Computed values

Compound & Space group & System & Theory & Remark & Mean electron effective mass [m_e] \\
\hline
1T-SnSSe & - & (0001)-plane biaxial strain: +0.75% & PBE+D3(BJ) & - & 0.31 \\
BNbO$_4$ & I4$_1$/amd & under +3% shear between [110] and [001] & DFT (PBE) & doubtful & 7.78 \\
ZrSnS$_3$Se & P3m1 & +1.5% biaxial (0001) strain at constant perpendicular cell length & r²SCAN+rVV10 & - & 0.61 \\
HfTiSe$_4$ & P2$_1$/m & - & DFT (PBEsol) & doubtful: the gap is so narrow that the bands may be inverted & 0.36 \\